r²SCAN predicts that Sr₅Zn₂Ga in I4/mcm, tetragonal has a Ga local moment of -0.12 μ_B. r²SCAN predicts that K₄IrH₆ in Im-3m, cubic has a small-sphere absorption in water over the 400–700 nm range of 4.4 μm²/μm³ and a small-sphere absorption in water over the 700–1350 nm range of 20 μm²/μm³. r2SCAN+rVV10 gives FrLuCuS₃ in Cmcm, orthorhombic an orbital-resolved DOS at EF for Lu 5d (eV⁻¹ per Lu atom) of 0.065, an orbital-resolved DOS at EF for Lu 4f (eV⁻¹ per Lu atom) of 0.017, an orbital-resolved DOS at EF for Cu 3d (eV⁻¹ per Cu atom) of 0.98 and an orbital-resolved DOS at EF for S 3p (eV⁻¹ per S atom) of 0.64. r2SCAN+rVV10 predicts that La₂PSe in Pmmn, orthorhombic has a CIE 1976 lightness of 54, a CIELAB red-green coordinate a* of -8, a CIELAB b* of -9 and a C* of 12. r2SCAN+rVV10 gives (Br₅)(AsF₆) in C2/c, monoclinic an energy separation between the two highest valence bands of 0.16 eV. r2SCAN+rVV10 predicts that LiY₂AgTe₄ in P2/m, monoclinic has a minimum silver–tellurium bond distance d_min of 3.04 Å, a minimum lithium–tellurium bond distance d_min of 3.04 Å and a minimum yttrium–tellurium bond distance d_min of 3.07 Å. r²SCAN gives AgCuO₂ in C2/m, monoclinic an O-site Vzz of -7.73 ×10²¹ V/m², a ηQ(O) of 0.11, an absolute value of the nuclear quadrupole coupling constant of oxygen of 4.79 MHz and a maximum oxygen nuclear quadrupole resonance (NQR) frequency of 1.43 MHz. r²SCAN gives MgHfAu6 in C2/m a cell volume per atom of 17.7 Å3/atom.